Calculated properties

| Crystal | Case | Theory | Remark | Calculated mean energy of the majority-spin Zn p level in the gap above the valence band edge [eV] | Calculated bottom of the Zn p in-gap level in the majority-spin channel, referenced to the valence band maximum [eV] | Calculated maximum energy of the majority-spin Zn p-derived gap states above the VBM [eV] | Occupancy of the majority-spin Zn p level in the band gap [%] | Zn projection of the majority-spin Zn p-like in-gap band [%] |
|---|---|---|---|---|---|---|---|---|
| 3C polytype of SiC (F-43m) in which zinc substitutes for 1.56% of the carbon atoms (7.6×10²⁰ dopants per cm³) | without spin-orbit coupling, periodic arrangement of neutral dopant atoms, undoped bulk r2SCAN cell dimensions | r2SCAN | not checked against measurements | 1.24 | 0.90 | 1.50 | 100 | 28 |